DFT results

We ran r²SCAN+SOC + Boltzmann transport with a constant mean free path on Ir3Ge7-type trimolybdenum heptaantimonide (r2SCAN structure) (remark: the same calculation in r2SCAN missed its lab check) and found that its ordinary weak-field Hall coefficient at 295 K (negative if electron-like) is 0.720 ×10⁻¹⁰ m³/C.
When L21 ScNi2Sn is calculated with RPBE + Boltzmann transport with electron-phonon scattering (remark: the same calculation in r2SCAN missed its lab check on Hall coefficients for a constant mean free path), the ordinary weak-field Hall coefficient at 295 K (negative if electron-like) is 5.72 ×10⁻¹⁰ m³/C and the phonon-limited Hall mobility at 295 K is 13 cm²/(V s).
We ran HSE06 + Boltzmann transport with a constant mean free path on CaCu2Ge2 (I4/mmm, No. 139) (r2SCAN structure) (remark: the same calculation in r2SCAN missed its lab check) and found that its ordinary weak-field Hall coefficient at 295 K (negative if electron-like) (field along a) is 1.40 ×10⁻¹⁰ m³/C, its ordinary weak-field Hall coefficient at 295 K (negative if electron-like) (field along c) is 0.063 ×10⁻¹⁰ m³/C and its ordinary weak-field Hall coefficient at 295 K (negative if electron-like) (averaged over directions) is 0.951 ×10⁻¹⁰ m³/C.
When TaBe3 (R-3m, No. 166) (r2SCAN structure) is calculated with r²SCAN + Boltzmann transport with a constant relaxation time (remark: this method missed its lab check on Hall coefficients for a constant mean free path; the mean Hall coefficient's sign depends on the scattering that is assumed), the ordinary weak-field Hall coefficient at 295 K (negative if electron-like) (field along a) is 3.36 ×10⁻¹⁰ m³/C, the ordinary weak-field Hall coefficient at 295 K (negative if electron-like) (field along c) is -1.90 ×10⁻¹⁰ m³/C and the ordinary weak-field Hall coefficient at 295 K (negative if electron-like) (averaged over directions) is 1.61 ×10⁻¹⁰ m³/C.
We ran r²SCAN + Boltzmann transport with a constant relaxation time on AgO (P42/mmc) (r2SCAN structure) (remark: this method missed its lab check on Hall coefficients for a constant mean free path) and found that its ordinary weak-field Hall coefficient at 295 K (negative if electron-like) (field along a) is -3.42 ×10⁻¹⁰ m³/C, its ordinary weak-field Hall coefficient at 295 K (negative if electron-like) (field along c) is 1.15 ×10⁻¹⁰ m³/C and its ordinary weak-field Hall coefficient at 295 K (negative if electron-like) (averaged over directions) is -1.90 ×10⁻¹⁰ m³/C.
When cuprostibite (dicopper antimonide) (r2SCAN structure) is calculated with HSE06 + Boltzmann transport with a constant relaxation time (remark: the same calculation in r2SCAN missed its lab check on Hall coefficients for a constant mean free path), the ordinary weak-field Hall coefficient at 295 K (negative if electron-like) (field along a) is 1.04 ×10⁻¹⁰ m³/C, the ordinary weak-field Hall coefficient at 295 K (negative if electron-like) (field along c) is 1.28 ×10⁻¹⁰ m³/C and the ordinary weak-field Hall coefficient at 295 K (negative if electron-like) (averaged over directions) is 1.12 ×10⁻¹⁰ m³/C.
When B2 AuZn (Pm-3m, No. 221) (r2SCAN structure) is calculated with r²SCAN + Boltzmann transport with a constant mean free path (remark: this method missed its lab check; the lattice has imaginary phonons at 295 K in one or more functionals), the ordinary weak-field Hall coefficient at 295 K (negative if electron-like) is 0.426 ×10⁻¹⁰ m³/C.
When YPd3S4 (Pm-3n, No. 223) (r2SCAN structure) is calculated with r²SCAN+SOC + Boltzmann transport with a constant relaxation time (remark: the same calculation in r2SCAN missed its lab check on Hall coefficients for a constant mean free path; the mean Hall coefficient's sign depends on the scattering that is assumed), the ordinary weak-field Hall coefficient at 295 K (negative if electron-like) is -5.17 ×10⁻¹⁰ m³/C.
We ran HSE06 + Boltzmann transport with a constant mean free path on Pb2Bi2Te5 (P-3m1, No. 164) (r2SCAN structure) (remark: the same calculation in r2SCAN missed its lab check; without dispersion, so weakly bound layers or chains may lie too far apart; its Fermi surface is small, so slight doping could change this greatly; it has a gap, or nearly one, in some functional, so may be no metal; this method found a gap on its coarse mesh, which may be false; so anisotropic that a polycrystal's value can lie far from the mean) and found that its ordinary weak-field Hall coefficient at 295 K (negative if electron-like) (field along a) is 288 ×10⁻¹⁰ m³/C, its ordinary weak-field Hall coefficient at 295 K (negative if electron-like) (field along c) is 29.4 ×10⁻¹⁰ m³/C and its ordinary weak-field Hall coefficient at 295 K (negative if electron-like) (averaged over directions) is 202 ×10⁻¹⁰ m³/C.
When LuNi2 Laves phase (r2SCAN structure) is calculated with r²SCAN+SOC + Boltzmann transport with a constant mean free path (remark: the same calculation in r2SCAN missed its lab check), the ordinary weak-field Hall coefficient at 295 K (negative if electron-like) is 0.969 ×10⁻¹⁰ m³/C.
When Pt5TlAs (P4/mmm, No. 123) (r2SCAN structure) is calculated with PBEsol + Boltzmann transport with a constant mean free path (remark: the same calculation in r2SCAN missed its lab check; a component's sign depends on the scattering that is assumed), the ordinary weak-field Hall coefficient at 295 K (negative if electron-like) (field along a) is -4.06 ×10⁻¹⁰ m³/C, the ordinary weak-field Hall coefficient at 295 K (negative if electron-like) (field along c) is 25.2 ×10⁻¹⁰ m³/C and the ordinary weak-field Hall coefficient at 295 K (negative if electron-like) (averaged over directions) is 5.68 ×10⁻¹⁰ m³/C.
When Nb3Ga2 (P4/mbm, No. 127) (r2SCAN structure) is calculated with r²SCAN + Boltzmann transport with a constant mean free path (remark: this method missed its lab check; so anisotropic that a polycrystal's value can lie far from the mean), the ordinary weak-field Hall coefficient at 295 K (negative if electron-like) (field along a) is 6.08 ×10⁻¹⁰ m³/C, the ordinary weak-field Hall coefficient at 295 K (negative if electron-like) (field along c) is -3.44 ×10⁻¹⁰ m³/C and the ordinary weak-field Hall coefficient at 295 K (negative if electron-like) (averaged over directions) is 2.91 ×10⁻¹⁰ m³/C.
We ran r²SCAN + Boltzmann transport with a constant relaxation time on KB6 (Pm-3m) (r2SCAN structure) (remark: this method missed its lab check on Hall coefficients for a constant mean free path) and found that its ordinary weak-field Hall coefficient at 295 K (negative if electron-like) is 3.13 ×10⁻¹⁰ m³/C.
We ran HSE06 + Boltzmann transport with a constant relaxation time on LaAuIn (P-62m, No. 189) (r2SCAN structure) (remark: the same calculation in r2SCAN missed its lab check on Hall coefficients for a constant mean free path; so anisotropic that a polycrystal's value can lie far from the mean) and found that its ordinary weak-field Hall coefficient at 295 K (negative if electron-like) (field along a) is 5.23 ×10⁻¹⁰ m³/C, its ordinary weak-field Hall coefficient at 295 K (negative if electron-like) (field along c) is 25.1 ×10⁻¹⁰ m³/C and its ordinary weak-field Hall coefficient at 295 K (negative if electron-like) (averaged over directions) is 11.9 ×10⁻¹⁰ m³/C.
We ran RPBE + Boltzmann transport with electron-phonon scattering on ZrCu2Zn (Fm-3m, No. 225) (remark: the same calculation in r2SCAN missed its lab check on Hall coefficients for a constant mean free path) and found that its ordinary weak-field Hall coefficient at 295 K (negative if electron-like) is 1.31 ×10⁻¹⁰ m³/C and its phonon-limited Hall mobility at 295 K is 6.0 cm²/(V s).
When SrAu2In2 (Pnma, No. 62) (r2SCAN structure, axes b < a < c) is calculated with r²SCAN + Boltzmann transport with a constant relaxation time (remark: this method missed its lab check on Hall coefficients for a constant mean free path), the ordinary weak-field Hall coefficient at 295 K (negative if electron-like) (field along a) is 1.74 ×10⁻¹⁰ m³/C, the ordinary weak-field Hall coefficient at 295 K (negative if electron-like) (field along b) is 2.45 ×10⁻¹⁰ m³/C, the ordinary weak-field Hall coefficient at 295 K (negative if electron-like) (field along c) is 3.24 ×10⁻¹⁰ m³/C and the ordinary weak-field Hall coefficient at 295 K (negative if electron-like) (averaged over directions) is 2.48 ×10⁻¹⁰ m³/C.
When Zr5Ir3 (P63/mcm) (r2SCAN structure) is calculated with LAK + Boltzmann transport with a constant mean free path (remark: the same calculation in r2SCAN missed its lab check; so anisotropic that a polycrystal's value can lie far from the mean), the ordinary weak-field Hall coefficient at 295 K (negative if electron-like) (field along a) is -0.310 ×10⁻¹⁰ m³/C, the ordinary weak-field Hall coefficient at 295 K (negative if electron-like) (field along c) is -11.7 ×10⁻¹⁰ m³/C and the ordinary weak-field Hall coefficient at 295 K (negative if electron-like) (averaged over directions) is -4.12 ×10⁻¹⁰ m³/C.
When V2B3 (Cmcm, No. 63) (r2SCAN structure, axes c < a < b) is calculated with PBEsol + Boltzmann transport with a constant mean free path (remark: the same calculation in r2SCAN missed its lab check; the mean Hall coefficient's sign depends on the scattering that is assumed), the ordinary weak-field Hall coefficient at 295 K (negative if electron-like) (field along a) is 0.090 ×10⁻¹⁰ m³/C, the ordinary weak-field Hall coefficient at 295 K (negative if electron-like) (field along b) is 0.690 ×10⁻¹⁰ m³/C, the ordinary weak-field Hall coefficient at 295 K (negative if electron-like) (field along c) is 1.00 ×10⁻¹⁰ m³/C and the ordinary weak-field Hall coefficient at 295 K (negative if electron-like) (averaged over directions) is 0.594 ×10⁻¹⁰ m³/C.
We ran LAK + Boltzmann transport with a constant mean free path on RhPb2 (I4/mcm, No. 140) (r2SCAN structure) (remark: the same calculation in r2SCAN missed its lab check; the mean Hall coefficient's sign depends on the scattering that is assumed) and found that its ordinary weak-field Hall coefficient at 295 K (negative if electron-like) (field along a) is 1.08 ×10⁻¹⁰ m³/C, its ordinary weak-field Hall coefficient at 295 K (negative if electron-like) (field along c) is -2.68 ×10⁻¹⁰ m³/C and its ordinary weak-field Hall coefficient at 295 K (negative if electron-like) (averaged over directions) is -0.177 ×10⁻¹⁰ m³/C.
When Rh7B3 (P63mc) (r2SCAN structure) is calculated with HSE06 + Boltzmann transport with a constant mean free path (remark: the same calculation in r2SCAN missed its lab check), the ordinary weak-field Hall coefficient at 295 K (negative if electron-like) (field along a) is -0.689 ×10⁻¹⁰ m³/C, the ordinary weak-field Hall coefficient at 295 K (negative if electron-like) (field along c) is 2.31 ×10⁻¹⁰ m³/C and the ordinary weak-field Hall coefficient at 295 K (negative if electron-like) (averaged over directions) is 0.313 ×10⁻¹⁰ m³/C.
When Y6Pt13Ga4 (Im-3m, No. 229) (r2SCAN structure) is calculated with r²SCAN + Boltzmann transport with a constant relaxation time (remark: this method missed its lab check on Hall coefficients for a constant mean free path; the mean Hall coefficient's sign depends on the scattering that is assumed), the ordinary weak-field Hall coefficient at 295 K (negative if electron-like) is -4.00 ×10⁻¹⁰ m³/C.
When Hf2NiP (P21/m, No. 11) (r2SCAN structure, axes b < a < c) is calculated with r²SCAN+SOC + Boltzmann transport with a constant mean free path (remark: the same calculation in r2SCAN missed its lab check; a component's sign depends on the scattering that is assumed; so anisotropic that a polycrystal's value can lie far from the mean), the ordinary weak-field Hall coefficient at 295 K (negative if electron-like) (averaged over directions) is 2.59 ×10⁻¹⁰ m³/C.
When B2 CaHg (r2SCAN structure) is calculated with HSE06 + Boltzmann transport with a constant mean free path (remark: the same calculation in r2SCAN missed its lab check; the mean Hall coefficient's sign depends on the scattering that is assumed), the ordinary weak-field Hall coefficient at 295 K (negative if electron-like) is 0.323 ×10⁻¹⁰ m³/C.
We ran r²SCAN+SOC + Boltzmann transport with a constant relaxation time on BaTaSe3 (P63/mmc, No. 194) (r2SCAN structure) (remark: the same calculation in r2SCAN missed its lab check on Hall coefficients for a constant mean free path; without dispersion, so weakly bound layers or chains may lie too far apart; so anisotropic that a polycrystal's value can lie far from the mean) and found that its ordinary weak-field Hall coefficient at 295 K (negative if electron-like) (field along a) is -4.45 ×10⁻¹⁰ m³/C, its ordinary weak-field Hall coefficient at 295 K (negative if electron-like) (field along c) is -38.8 ×10⁻¹⁰ m³/C and its ordinary weak-field Hall coefficient at 295 K (negative if electron-like) (averaged over directions) is -15.9 ×10⁻¹⁰ m³/C.